Calculated properties

compound & space group & system & functional & remark & result \\
\hline
fluorosilicate glass (SiOF) with 7% F (modelled as Si36F8O68) & - & one He atom, at one cell's bottleneck, in a ring of 8 Si and 8 O atoms, centred 2.41 Å from the nearest atom of the undisturbed glass, closest contact He to O 2.52 Å, at the transition state & r²SCAN+rVV10 & the glass is a bond-switching model & net Bader charge of the helium atom -0.01 e; maximum atomic displacement of the glass 0.12 Å; strain energy of the glass network 0.02 eV \\
the aqueous equilibrium [Si(C2HO4)(OH)3(H2O)] + C2H2O4 ⇌ [Si(C2O4)2(H2O)2] + 2 H2O & - & ligand, in any protonation state: oxalate & DLPNO-CCSD(T)/CBS//B3LYP-D4 plus ωB97M-V/SMD solvation with no outer waters & not checked against measurements, and ωB97M-V/SMD's mean absolute error on binding constants is 8.1 log units & log_10 K (25 °C) 1.7 \\
β-Si₃N₄(0001) surface with 6.0 NH₂ and 6.0 NH groups per nm² & - & etch step (*N)2SiF2 + NH3(g) → (*N)SiF2(NH2) + *NH (NH3 breaking the Si-N back bond; once the site has reacted with 1 HF; the site also has a dative bond to *NH2), surface area of 1.50 nm² per cell & r²SCAN+rVV10 & other bonds change too & zero-point correction to ΔE_r, infinitely separated reactants to product 0.06 eV \\
thermal ALD of NiSi on Ni/Si-terminated NiSi(111) from Ni(Me-amd)2, then SiH3N(CH3)2 & - & doses: 10 Pa for 2 s then 100 Pa for 10 s, with 5 s purges, Me-amd: N,N'-dimethylacetamidinate & a mean-field microkinetic model on rev-vdW-DF2 (worse than guessing on published processes) & this model missed its lab check; growth from the precursor alone may be false; the precursor already loosens a ligand as it lands; the model has no sink for the precursor's carbon, so any that stays limits growth; saturation is unsure, as dense layers rebuild the surface; no growth of NiSi, with solid C favoured; that may be false, as this functional puts deposition too far uphill & net Ni growth per cycle at 100 °C 0.00 atoms/nm²; net Si growth per cycle at 100 °C 0.00 atoms/nm² \\
B in place of one Co atom in the top plane of the ferromagnetic Co(0001) surface & - & - & rev-vdW-DF2 & - & height h of B above the top atoms of the bare surface -0.36 Å; displacement Δr of B from its nominal lattice site 0.36 Å; distance from the boron atom to its nearest cobalt neighbor 2.13 Å; net Bader charge of B -0.35 e; change in the slab's magnetic moment -2.7 μB; max. host atom displacement 0.07 Å \\
isolated neutral S–V atom pair & - & lowest-lying electronic state obtained & scalar-relativistic r²SCAN & - & HOMO energy at 1.8 Å -4.18 eV \\
amorphous phase of In-Ga-Zn-O with 2:1:3 cation stoichiometry & - & In atom (neighbours O at 2.12, 2.21, 2.22, 2.23, 2.29 and 2.31 Å; nearest metal Zn at 3.06 Å; 3.09 Å from the defect) at interstitial H (charge 0; as H on metal; nearest metals Zn at 1.7 Å, In at 2.0 Å, Zn at 2.8 Å, Zn at 2.9 Å and Zn at 3.0 Å) & HSE06 on r²SCAN geometries & a learned potential made the glass; the structure isn't a minimum in HSE06; this form is never the stable one in HSE06 & local s spin magnetization inside the PAW sphere -0.002 electrons; p-projected spin density integrated over the atomic PAW sphere -0.002 electrons; atomic d spin population ρ_d within the PAW radius 0.000 electrons \\
InGaZnO₄ in a low-density amorphous state at 5.53 g/cm³ & - & Ga atom (bonded to 4 O; 2.41 Å from the defect) at interstitial H (charge -1; as a hydroxyl; nearest metals Ga at 2.4 Å, In at 2.6 Å, In at 2.7 Å, Ga at 2.7 Å and Ga at 2.9 Å) & HSE06 on r²SCAN geometries & such values missed their lab check; a learned potential made the glass; metals trap two of the electrons, and in HSE06 such forms are almost never as stable as charge +1 & ⁷¹Ga quadrupole coupling C_Q (eQV_zz/h) 17.4 MHz \\
Si-I & - & vanadium in an interstitial position, most stable configuration of each charge state & HSE06 & the spin is unsure; a doubtful electronic state & (+2/+1) charge transition level above the VBM at -1.5% hydrostatic volume change 0.420 eV; (+2/+1) charge transition level above the VBM at +1.5% hydrostatic volume change 0.442 eV; (+2/+1) charge transition level above the VBM at -2% biaxial strain in the (001) plane 0.300 eV; (+2/+1) charge transition level above the VBM at +2% biaxial strain in the (001) plane 0.268 eV; (+2/+1) charge transition level above the VBM at -1% strain under uniaxial stress along [110] 0.351 eV; (+2/+1) charge transition level above the VBM at +1% strain under uniaxial stress along [110] 0.397 eV \\
zinc blende GaN co-doped with 25% Ca and 25% Ti on the cation sites & - & stress-free, Ga₂₄Ca₁₂Ti₁₂N₄₈ SQS supercell, one configuration & HSE06 on r²SCAN+rVV10 geometries & not checked against measurements & E_VBM − E_VBM(wurtzite), aligned at the anions 0.24 eV; E_CBM − E_CBM(wurtzite), aligned at the anions -0.36 eV \\
post-reaction complex for the gas-phase ligand metathesis TiCl₄ + Al(CH₃)₃ → Ti(CH₃)Cl₃ + Al(CH₃)₂Cl & - & singlet spin state & r²SCAN-D4//ωB97X-D3(BJ) & not checked against measurements & enthalpy at 298 K with respect to the infinitely separated reactants -70.8 kJ/mol \\
gas-phase dissociative electron attachment e⁻ + MoCpCl(CO)3 → MoCl(CO)3 + Cp⁻ & - & - & B2GP-PLYP-D3(BJ)//ωB97X-D3(BJ) & not checked against measurements & minimum energy thermochemically required for the reaction at 0 K 1.82 eV \\
the aqueous cleavage of the Si-N bond of Si(CH3)3-NHSiH3 (a cluster model of SiCN) by water & - & 3 further explicit waters, in pure water, direct path with no adduct & LC-ωPBE-D3(BJ)/SMD//B3LYP-D4 & this method missed its lab check & free energy of the pre-reaction complex with respect to the isolated reactants at 25 °C 18.4 kJ/mol; Gibbs energy of activation Δ‡G at 25 °C referenced to the separated reactants (Si–O bond making, Si–N bond breaking, hydrogen transfer) 121.2 kJ/mol; product-complex free energy at 25 °C, referenced to the free reactants -11.8 kJ/mol \\
wurtzite GaN & - & complex of interstitial N and substitutional Si on the Ga site, charge state 0, Cs symmetry & HSE06 at r²SCAN's lattice & - & bond length r(N–N) in the defect center 1.432 Å; shortest Si–N bond length at the defect 1.661 Å \\
hcp Ru & P63/mmc & r2SCAN structure & r²SCAN + spin-orbit coupling + Boltzmann transport with a constant relaxation time & the same calculation in r2SCAN missed its lab check on Hall coefficients for a constant mean free path & ordinary R_H (B ∥ a, B → 0, 295 K) 0.940 ×10⁻¹⁰ m³/C; ordinary Hall resistivity per unit field ρ_H/B at 295 K for weak B along c (negative for electron-like conduction) 0.774 ×10⁻¹⁰ m³/C; ordinary R_H at 295 K (low-field limit, directional average, negative if electron-like) 0.885 ×10⁻¹⁰ m³/C \\
gas-phase ion-pair formation e⁻ + CoEt(CO)3 → Co(CO)3⁻ + C2H5⁺ + e⁻ & - & - & PBE0-D3(BJ)//ωB97X-D3(BJ) & not checked against measurements; the double hybrid and the other functionals disagree & minimum energy thermochemically required for the reaction at 0 K 8.28 eV \\